compound; space group; functional; DOS at E_F [per eV per atom]
Mg₆Rh₅Ag; Cmmm, no. 65; DFT-r2SCAN; 0.39
V₂Mn₁₂P₇; P-6, no. 174; DFT-r2SCAN; 0.33